First-principles data

compound & case & theory & remark & Zr 3d5/2 binding energy (referenced to the vacuum level of the adsorbate-free surface, calibrated to one measured line) [eV] \\
\hline
hydroxylated m-ZrO$_{2}$(001) slab with 7.5 bridge-bonded OH per nm² of surface & surface Zr atom (bonded to 6 O, and to N of the adsorbate; 1.1 Å below the adsorbate-free surface's top heavy atom) beside the adsorbed product of the step O-H* + Ta(NMe2)5 → O-Ta(NMe2)4* + HNMe2, adsorbate coverage of 0.93 per nm² & HSE06 ΔSCF on r²SCAN+rVV10 geometries & its lab check passed, but had no case like this; its calibration, in a metal, may not carry over; the product may have lower forms; less sure for a transition metal in a compound & 186.73 \\